First-principles data

DFT-r2SCAN run on Pd2Al3 [P-3m1], D513 structure, in tension along [2-1-10], other stresses relaxed (remark: past the first instability in r2SCAN) finished: distance between the Pd-Al neighbours that the load stretches most (at 15% tensile strain) = 2.809 Å, distance between the Pd-Al neighbours that the load stretches most (at 17.5% tensile strain) = 2.853 Å, distance between the Pd-Al neighbours that the load stretches most (at 20% tensile strain) = 2.897 Å, distance between the Pd-Al neighbours that the load stretches most (at 22.5% tensile strain) = 2.942 Å, distance between the Pd-Al neighbours that the load stretches most (at 25% tensile strain) = 2.988 Å, distance between the Pd-Al neighbours that the load stretches most (at 27.5% tensile strain) = 3.033 Å